DFT results

orthorhombic ordered TiW0.5Mo0.5S4 (Pmm2) by vdW-DF-cx (remark: doubtful: it includes the strain energy of another functional's geometry) → ΔHf -1.12 eV/atom
hexagonal LiPd intermetallic (P-6m2) by PBEsol → ΔHf -0.40 eV/atom
trigonal Ge3C (P3m1) by PET-OMat-S (machine-learned potential) → ΔHf 0.55 eV/atom
triclinic ordered Mg0.75Zn0.25Cl2 (P1) by PBEsol → ΔHf -1.64 eV/atom
Li2TaNbO6 (R3) by MACE-MPA-0 (machine-learned potential) → ΔHf -2.73 eV/atom
C54-TiSi2 by PBE (remark: doubtful: it includes the strain energy of another functional's geometry) → ΔHf -0.54 eV/atom [measured: formation enthalpy = -42.9 kcal/mol (orthorhombic)]
monoclinic SnPtS4 (tin platinum sulfide) (P2/m) by SevenNet-l3i5+D3(BJ) (machine-learned potential) → ΔHf -0.49 eV/atom
monoclinic ordered InGa0.5Al0.5O3 (Cm) by r2SCAN → ΔHf -2.15 eV/atom
monoclinic TaWMoP3 (tantalum tungsten molybdenum phosphide) (Cm) by vdW-DF-C09 (remark: doubtful: it includes the strain energy of another functional's geometry) → ΔHf -0.69 eV/atom
monoclinic NbSnS4 (niobium tin sulfide) (C2/m) by LDA (remark: doubtful: it includes the strain energy of another functional's geometry) → ΔHf -0.77 eV/atom
tetragonal ordered Hf0.5Zr0.5Zn (P4mm) by MACE-MPA-0 (machine-learned potential) → ΔHf -0.16 eV/atom
trigonal ordered Na1.5Li1.5Sb (P3m1) by BLYP (remark: doubtful: it includes the strain energy of another functional's geometry) → ΔHf -0.58 eV/atom
Co2NiSi6 (P-3m1) by PBEsol → ΔHf -0.55 eV/atom
MgCdICl3, sheet by PBEsol → ΔHf -1.39 eV/atom
rhombohedral Cu6Zn intermetallic (R-3m) by PBEsol → ΔHf -0.01 eV/atom
hexagonal WP (tungsten phosphide) (P-6m2) by revPBE (remark: doubtful: it includes the strain energy of another functional's geometry) → ΔHf -0.34 eV/atom
thortveitite-type In2Si2O7 by PBE (remark: doubtful: it includes the strain energy of another functional's geometry) → ΔHf -2.18 eV/atom
WMoTe4 (Cm), sheet, 1 layer by PET-OMat-S+D3(BJ) (machine-learned potential) → ΔHf -0.05 eV/atom
tetragonal ordered Hf0.75Zr0.25O2 (I-42m) by PBEsol (remark: doubtful: it includes the strain energy of another functional's geometry) → ΔHf -3.52 eV/atom
monoclinic ordered Hf0.5Zr0.5NbO4 (Pm) by PBEsol → ΔHf -3.04 eV/atom
orthorhombic ordered Sn0.5Ge0.5Se (Pmc2_1) by LDA (remark: doubtful: it includes the strain energy of another functional's geometry) → ΔHf -0.30 eV/atom
monoclinic ordered KPt2Se1.5S1.5 (Cm) by WC (remark: doubtful: it includes the strain energy of another functional's geometry) → ΔHf -0.65 eV/atom
tetragonal ordered Mg0.5Cd0.5GeAs2 (I-4) by LDA (remark: doubtful: it includes the strain energy of another functional's geometry) → ΔHf -0.14 eV/atom
BaSrTi2O6 (R3m) by PBE → ΔHf -3.12 eV/atom
orthorhombic PdSeS (Pca2_1) by PBEsol → ΔHf -0.29 eV/atom
Ga2AlSb3 (Cm) by PET-OMAD-S (machine-learned potential) → ΔHf -0.12 eV/atom
rhombohedral Sn3S2Se4 (R3), freestanding sheet, 1 monolayer by PBE (remark: doubtful: it includes the strain energy of another functional's geometry) → ΔHf -0.35 eV/atom
rhombohedral V3MoO6 (vanadium molybdenum oxide) (R3) by vdW-DF (remark: doubtful: it includes the strain energy of another functional's geometry) → ΔHf -2.33 eV/atom
monoclinic Ta2S5 (tantalum sulfide) (C2/m), freestanding sheet, 1 monolayer by PET-OMat-S (machine-learned potential) (remark: doubtful: it includes the strain energy of another functional's geometry) → ΔHf -0.85 eV/atom
WMo2Si6 (C222) by r2SCAN → ΔHf -0.38 eV/atom
BaSrCoNiO5 (Pmmm) by TPSS (remark: doubtful: it includes the strain energy of another functional's geometry) → ΔHf -1.75 eV/atom
rhombohedral Pt2Bi3Sb (platinum bismuth antimonide) (R-3) by r2SCAN → ΔHf -0.31 eV/atom